First-principles data

- TcRe4C3 (space group Cmcm): DFT-r2SCAN V/N 11.2 Å³ per atom